Zn and V co-doped wurtzite AlN (8.33% and 4.17% of cation sites, respectively), stress-free, one quasi-random Al42Zn4V2N48 cell, single domain | DFT-HSE06 (remark: not checked against measurements) | e33 piezoelectric coefficient: 1.40 C/m² | e31 piezoelectric coefficient: -0.55 C/m² | e15 piezoelectric coefficient: -0.28 C/m² | piezoelectric modulus e31,f of a laterally clamped film: -0.98 C/m²
[CrO2(O2)(H2O)](aq), roughly trigonal bipyramidal, singlet, ligand bound by 2 O; ligand, in any protonation state: peroxide | B3LYP-D4/C-PCM with no outer waters | harmonic frequency of the highest-energy normal mode: 3758 cm-1
vacancy-compensated Y-doped Pca2₁ ZrO2, Y on 6.25% of cation sites and vacancies on 1.56% of O sites, (111) film at 0% biaxial strain, one quasi-random Zr30Y2O63 cell | DFT-r2SCAN (remark: not checked against measurements) | theoretical VBM–CBM gap (counting any defect levels): 3.8 eV
Co1 Si2 [Fm-3m, cubic], Sb(Co) | RPBE + defect scattering theory (remark: not checked against measurements) | residual resistivity per atomic percent in the dilute limit: 6.81 μΩ cm per at.%
the gas-phase reaction Rh(acac)(cod) → Rh(cod) + acac, acac: acetylacetonate, cod: 1,5-cyclooctadiene | a collision-limit estimate on CCSD(T)//PBE0-D3(BJ) with Lindemann falloff (remark: not checked against measurements) | log k upper limit (base 10, k in s⁻¹) at 300 °C and 100 Pa N2: -17.9
bare Cu(111), N atom (bonded to 2 O) of intact adsorbed NO2, coverage 1.14 per nm² | RPBE ΔSCF on r2SCAN+rVV10 geometries | N 1s core-level binding energy relative to E_F (calibrated against one experimental peak): 400.47 eV
the gas-phase ion-pair formation e⁻ + IMe → C4H5N2⁻ (SMILES C[N+]1=[C-][N]C=C1) + CH3⁺ + e⁻, parent molecule: 1,3-dimethylimidazol-2-ylidene | r2SCAN-D4//ωB97X-D3(BJ) (remark: not checked against measurements) | thermodynamic threshold energy at 0 K: 11.45 eV
Br adlayer on the mixed Hf/N-terminated HfN(100) surface, 1.03 nm² cell | RPBE//rev-vdW-DF2 (remark: not checked against measurements; a forced packing, past saturation; the program warned about an electronic state) | average formation energy per adsorbed species at 9.7 per square nanometre, relative to Br2 in the gas phase: -1.61 eV
adsorbed SiBr2I2 on the silicon-terminated (210) surface of HfSi (indexed with b < c < a) | RPBE//rev-vdW-DF2 (remark: the same calculation in rev-vdW-DF2 missed its lab check; an adsorbate has partly split; some starts fell apart, so it may be short-lived) | energy of adsorption (negative = exothermic): -1.27 eV | formation energy ΔE_f with respect to gaseous HBr, SiH4, HI and H2: -3.74 eV
amorphous mixed oxide of indium, gallium and zinc in the atomic proportions 4:2:3, O vacancy (charge +1; the missing O was bonded to 2 In and 2 Zn; nearest metals In at 2.0 Å, Zn at 2.2 Å, Zn at 2.6 Å, In at 3.2 Å and In at 3.5 Å) | LAK on r2SCAN geometries (remark: not checked against measurements; a learned potential made the glass; it may ionize in a larger cell; this form is never the stable one in HSE06) | standard deviation σ of the entire In, Ga and H hyperfine pattern in ESR: 409.7 mT | RMS field spread σ_B of the whole In, Ga and H EPR hyperfine pattern about its center of gravity (largest single-nucleus contribution excluded): 53.6 mT | PR_spin (fraction of cell, ≈170 atoms): 0.070
bare TiN(100), inhibitor layer of 1-octanethiol (bound by OctSH → C8H17S* + ½ H2), 1.78 nm² cell | rev-vdW-DF2//r2SCAN+rVV10 (remark: r2SCAN+rVV10 missed its lab check on layers' densities and losses) | differential reaction energy per molecule between coverages of 3.9 and 4.5 nm⁻²: -1.56 eV | differential reaction energy per molecule between coverages of 4.5 and 5 nm⁻²: -1.80 eV
polar orthorhombic (Pca21) HfO2 with Si on 6.25% of the cation sites, with the dopants filling adjacent cation planes in turn, normal to the polar phase's b axis, stress-free, Hf30Si2O64 cell, uniform polarization reversal with the polar and spacer layers swapping roles | r2SCAN+rVV10 | transition-state cell volume normalised by the number of cation sites: 33.09 Å^3 | theoretical VBM–CBM gap (at the transition state): 5.0 eV